Simulation summary

1. actinium oxychloride [P4/nmm, No. 129], H at an interstitial site: r2SCAN+rVV10, against HSE06's band edges defect's deepest level, from the nearer band edge 1.75 eV, defect's donor level, below the conduction-band bottom 1.75 eV, defect's acceptor level, above the valence-band top 3.97 eV, formation energy of interstitial H⁺ at the valence-band top -1.68 eV
2. Sc3IrO6 [R-3, No. 148], Li replacing Ir: r2SCAN, against HSE06's band edges defect's deepest level, from the nearer band edge 0.86 eV
3. MgZrN2 [I4_1/amd, No. 141], N vacancy: r2SCAN, against HSE06's band edges defect's deepest level, from the nearer band edge 0.75 eV
4. orthorhombic bismuth orthoniobate, Al at an interstitial site: r2SCAN, against HSE06's band edges defect's deepest level, from the nearer band edge 0.72 eV
5. IrSb3 [Im-3], interstitial H: r2SCAN+rVV10, against HSE06's band edges defect's deepest level, from the nearer band edge 0.27 eV, defect's donor level, below the conduction-band bottom 0.46 eV, defect's acceptor level, above the valence-band top 0.27 eV, formation energy of interstitial H⁺ at the valence-band top 1.28 eV
6. Sr5Si2N6 [P2_12_12_1, No. 19], Na replacing Sr: r2SCAN, against HSE06's band edges defect's deepest level, from the nearer band edge 0.66 eV, dopant acceptor level above the valence-band top 0.66 eV
7. LuBiO4 [P4/nbm], interstitial Ni: r2SCAN, against HSE06's band edges defect's deepest level, from the nearer band edge 0.50 eV
8. aluminium tantalate [C2/m, No. 12], Mg at an interstitial site: r2SCAN, against HSE06's band edges defect's deepest level, from the nearer band edge 1.31 eV